| Formula | Space group | System | Functional | Remark | Surface energy σ [J m-2] | experiment |
|---|---|---|---|---|---|---|
| Hf1 N1 Zr1 | Cmmm, orthorhombic | (100) surface, t_film = 7.5 Å | AM05 | doubtful: it includes the strain energy of another functional's geometry | 2.4 | - |
| Ag2 As1 K1 O4 | I4̄2m, tetragonal | (100) surface, t_film = 14.7 Å | revPBE+D3(BJ) | doubtful: it includes the strain energy of another functional's geometry | 0.6 | - |
| Cl6 Cs2 Sn1 | Fm3̄m, cubic | (111) surface, t_film = 11.5 Å | revPBE | doubtful: it includes the strain energy of another functional's geometry | -0.1 | - |
| δ-Ni₂Si | - | (100) surface, t_film = 9.8 Å | PW91 | doubtful: it includes the strain energy of another functional's geometry | 1.7 | - |
| L10 PdPt | P4/mmm | (101) surface, 6.7 Å film | DFT (PBE) | doubtful: it includes the strain energy of another functional's geometry | 1.4 | - |
| θ-Al₂Cu | I4/mcm, tetragonal | (100) surface, t_film = 8.9 Å | PET-OMAD-S (machine-learned potential) | - | 1.5 | - |
| Al2 As1 P1 | P3m1, trigonal | (112̄0) surface, t_film = 11.9 Å | PET-MAD-S 1.6 (machine-learned potential) | - | 0.8 | - |
| Ge1 O4 Sn1 | Cmmm, orthorhombic | (010) surface, t_film = 10.0 Å | rigid-ion Morse (force field) | - | 1.9 | - |
| Cd1 Mg1 O4 Zn2 | Cm, monoclinic | (010) surface, t_film = 6.7 Å | PBE+D3(BJ) | doubtful: it includes the strain energy of another functional's geometry | 1.2 | - |
| Ba1 Hg1 Pb1 | C2/m, monoclinic | (001) surface, t_film = 18.3 Å | DFT (PBEsol) | - | 0.5 | - |
| PtPdGe2 | Pmc21 | (010) surface, 12.3 Å film | DFT (PBEsol) | - | 1.9 | - |
| Nb1 Ru5 Ti4 | P4/m, tetragonal | (101) surface, t_film = 8.4 Å | DFT-LDA | doubtful: it includes the strain energy of another functional's geometry | 3.3 | - |
| Hf1 N1 | P6₃mc, hexagonal | (112̄0) surface, t_film = 6.9 Å | DFT (PBE) | doubtful: it includes the strain energy of another functional's geometry | 1.2 | - |
| Au2 Ga2 In1 | P6₃/mmc, hexagonal | (0001) surface, t_film = 19.3 Å | DFT (PBEsol) | - | 0.8 | - |
| Ag | - | (111) surface, t_film = 7.2 Å | DFT-LDA | doubtful: it includes the strain energy of another functional's geometry | 1.2 | Ag (Fm-3m): mean surface energy = 1.14 J/m² |
| Nb3 W1 | Fm3̄m, cubic | (110) surface, t_film = 9.2 Å | DFT (PBE) | - | 2.3 | - |
| Ge1 Se1 Sn1 Te1 | R3m, rhombohedral | (112̄0) surface, t_film = 8.4 Å | DFT (r2SCAN) | - | 0.2 | - |
| Ge1 N2 O1 Si1 | P2₁, monoclinic | (001) surface, t_film = 4.8 Å | revPBE | doubtful: it includes the strain energy of another functional's geometry | 1.3 | - |
| CaAl2Si2 | P-3m1 | (11-20) surface, 8.3 Å film | DFT-LDA | doubtful: it includes the strain energy of another functional's geometry | 1.0 | - |
| chalcopyrite CuAlS2 | I-42d | (110) surface, 5.7 Å film | DFT (PBE) | - | 0.5 | - |
| Al2 Ga1 N3 | Imm2, orthorhombic | (010) surface, t_film = 14.1 Å | DFT (PBEsol) | - | 2.4 | - |
| Ag1 Al1 Ru1 Ti1 | F4̄3m, cubic | (110) surface, t_film = 6.6 Å | PET-OMAD-S (machine-learned potential) | - | 1.7 | - |
| RhSn | P213 | (001) surface, 10.2 Å film | MACE-MPA-0 (machine-learned potential) | - | 0.9 | - |
| Hf1 O4 Ti1 | I4̄m2, tetragonal | (100) surface, t_film = 5.9 Å | LDA+U | doubtful: it includes the strain energy of another functional's geometry | 1.2 | - |